| Compound | Symmetry | System | Theory | Remark | Isotropic ¹¹⁹Sn hyperfine coupling constant A_iso [MHz] | A_dip(¹¹⁹Sn) (A∥ = A_iso + 2A_dip) [MHz] |
|---|---|---|---|---|---|---|
| tetragonal rutile tin dioxide | - | zinc-on-tin substitution paired with a zinc-on-tin substitution, charge -3, spin 1/2, about Cs symmetry, nucleus: Sn with 6 O at 2.01 to 2.10 Å, 3.69 Å from the atom with the most spin | DD-PBE0 on HSE06 geometries | the isotropic part lacks core polarization | 9.98 | -0.45 |
| monoclinic hafnium oxide | P2_1/c | tin-on-hafnium substitution paired with a tantalum-on-hafnium substitution, charge 0, spin 1/2, about C1 symmetry, nucleus: Sn with 7 O at 2.05 to 2.44 Å, part of the defect and with the most spin | HSE06 hybrid DFT | this charge is never the stable one; the isotropic part lacks core polarization | -24180 | -60.1 |
| diamond (carbon) | - | substitutional oxygen impurity paired with a substitutional tin impurity, charge +1, spin 1/2, about Cs symmetry, nucleus: Sn with 1 O at 1.88 Å and 5 C at 1.88 to 2.58 Å, part of the defect, 2.61 Å from the atom with the most spin | HSE06 hybrid DFT | the isotropic part lacks core polarization | 124 | -13.5 |